r²SCAN+rVV10 run on one Ni atom on free-standing monolayer 1H-MoS2 with two S vacancies, one in each face and as close as they can be, at the transition state for passing through (remark: the spin state depends on the k-mesh; the top is a crossing of two electronic states) finished: Hirshfeld moment of Ni = 0.30 μB, net spin moment = 0 μB
PBEsol on HSE06 geometries run on sapphire (Al2O3), C atom occupying an Al lattice site complexed with an O interstitial (C_Al–O_i), charge 0, spin 1/2, about C1 symmetry, nucleus: O with 1 C at 1.32 Å and 2 Al at 1.93 to 1.98 Å, 3.45 Å from the atom with the most spin (remark: this charge is never the stable one; the sign means little, as η is near 1) finished: quadrupole coupling eQVzz/h of ¹⁷O = 7.46 MHz
HSE06 run on wurtzite AlN, Sn atom occupying an Al lattice site (Sn_Al), total magnetic moment 0 μB for q = +1 and 1 μB for q = 0 (remark: one charge is never the lowest (negative U)) finished: transition level above valence band (+1/0) = 4.70 eV, transition level below conduction band (+1/0) = 0.90 eV
ωB97M-V//ωB97X-D3(BJ) run on the gas-phase dissociation Fe(CO)2(NO)2 → Fe(CO)(NO)2 + CO (remark: not checked against measurements; spin-contaminated) finished: bond dissociation energy at 0 K = 0.84 eV
B2GP-PLYP-D3(BJ)//ωB97X-D3(BJ) run on gaseous SnOI2, name: diiodooxotin (remark: not checked against measurements; probably a little low, as the bonds to iodine come out too short) finished: vertical electron affinity = 1.72 eV, anion vertical detachment energy = 3.87 eV
r²SCAN+rVV10 run on clean Ru(0001) surface, Se atom (bonded to 2 H, and to Ru of the surface) of intact adsorbed H2Se, θ = 0.99 nm⁻² (remark: at best metastable, as a reacted form is lower) finished: bond length Se-H = 1.48 Å, bond length Se-Ru (to the surface) = 2.49 Å, height above the adsorbate-free surface's top heavy atom = 2.5 Å
r²SCAN+rVV10 run on bare Si(100), with buckled dimers (p(2×2)), surface Si atom (bonded to 3 Si, and to Pt of the adsorbate; 0.2 Å below the adsorbate-free surface's top heavy atom) beside reacted Pt(MeCp)Me3 (split into C8H13Pt (on Si) and CH3 (on Si)), coverage 0.85 per nm² (remark: other products may be lower) finished: shortest bond length Si-Si = 2.34 Å, longest bond length Si-Si = 2.39 Å, bond length Si-Pt (to the adsorbate) = 2.51 Å
RPBE on r²SCAN geometries run on TiN (#225), glide on (111) with slip vector 1/2[1-10] (remark: not checked against measurements) finished: unstable stacking fault energy (also relaxed sideways) = 1441 mJ/m²
r2SCAN run on amorphous In-Ga-Zn oxide (In:Ga:Zn = 1:3:2), O atom (neighbours Ga at 1.84 Å (which has 5 O), Zn at 1.93 Å (4 O), Zn at 1.96 Å (4 O); 2.49 Å from the defect) at interstitial H (charge 0; as H on metal; nearest metals Zn at 1.8 Å, Ga at 1.9 Å, Ga at 2.8 Å, Ga at 2.8 Å and Zn at 3.1 Å) (remark: a learned potential made the glass; this form is never the stable one in HSE06) finished: isotropic ¹⁷O hyperfine coupling = -10.5 MHz, principal ¹⁷O hyperfine value (smallest in size) = 10.7 MHz, principal ¹⁷O hyperfine value (middle in size) = 11.5 MHz, principal ¹⁷O hyperfine value (largest in size) = -53.9 MHz
r²SCAN+rVV10 run on organosilicate glass (SiCOH) with one methyl group to three Si (modelled as Si30C10O55H30), reaction Si-CH3 + HCl → Si-Cl + CH4 of one molecule with one Si-CH3 bond, at one 1.83 Å bond picked as typical, with the attacked Si bonded to 3 O and 1 C, and the leaving C to 3 H and 1 Si at angles of 109°, 111° and 112° to the bond, before the molecule comes (remark: the glass is a bond-switching model) finished: Bader charge of the attacked Si = 3.16 e, Bader charge of the leaving C = -0.74 e
PBEsol run on wz-Al0.83Sc0.17N with a cation-site Y concentration of 2.08%, fully relaxed, one Al39Sc8YN48 SQS, lowest unconstrained polarization switching pathway found for 48 f.u. (remark: not checked against measurements) finished: switching barrier = 73.0 meV per formula unit
HSE06 (partly with r²SCAN force constants) + T-matrix and Boltzmann transport run on ZnInGaO4 (#160), Fe atom occupying an In lattice site (Fe_In), ordered host, defect charge +2, spin moment 3 μ_B per defect, carrier scattering of phonons omitted, defect density 1E20/cm³, direction-averaged (remark: the same calculation in r2SCAN missed its lab check on dopants that give free carriers; leaves out scattering by the defect's spin or reorientation; the change in the bonds probably reaches beyond the atoms calculated; the real, disordered material conducts heat much less well) finished: lattice thermal conductivity at 300 K (with only the defect's mass change) = 24.4 W/(m K)
r2SCAN run on a regular Si-O bond near the interface of amorphous SiO2 on amorphous InGaZnO4 (model 2), 2.1 Å into the amorphous SiO2 from interface 1, total charge 0, reaction: Si-O + a free H atom → Si• + H-O (remark: one path at one site in one model; an end point may not be fully relaxed; a higher saddle may be missing; more than one step, with one saddle converged; the path dips below its end; not checked against measurements) finished: reverse barrier = 0.42 eV
LAK run on L12 Al3Li (remark: not checked against measurements) finished: Fermi surface area summed over both spins = 36.7 Å⁻², mean Fermi velocity = 13.2 ×10⁵ m/s, density of states at the Fermi level = 0.288 states/(eV atom)
r2SCAN run on non-crystalline In–Ga–Zn oxide with [In]:[Ga]:[Zn] = 2:1:2, O atom (neighbours Ga at 1.87 Å (which has 4 O), Ga at 1.88 Å (4 O), Zn at 2.16 Å (5 O); 1.51 Å from the defect) at an O vacancy (charge +2; the missing O was bonded to 2 In, 1 Ga and 1 Zn; nearest metals Zn at 1.9 Å, Ga at 2.0 Å, In at 2.4 Å, In at 2.6 Å and Ga at 3.3 Å) (remark: not checked against measurements; a learned potential made the glass; without the cell's charged background, about 0.2 eV higher per unit of positive charge; with the core hole its sign may differ) finished: initial-state O 1s binding-energy shift (relative to its element's mean in the defect-free film) = 0.56 eV, initial-state O 1s binding-energy shift (relative to the same atom without the defect) = 1.05 eV
ωB97M(2)//PBE0-D3(BJ) run on the gas-phase reaction ZnMe(nPr) → ZnHMe + propene (remark: not checked against measurements) finished: reaction enthalpy at 298 K = 95.7 kJ/mol